When a (100) film of Zr3Ta2C5 (about 14 Å thick ({211} on the underlying cubic axes), with Mo for the outermost Ta) is calculated with LDA, the WF is 4.98 eV.

We ran vdW-DF3-opt2 on MgZr2Au3(101) in P4/mmm (film thickness 11.9 Å) and found that its WF is 4.23 eV.